| crystal | symmetry | case | method | work function [eV] |
|---|---|---|---|---|
| Sr2AgZn7 | P-4m2 | (001) facet, terminated by Zn over AgZn | r2SCAN | 4.0 |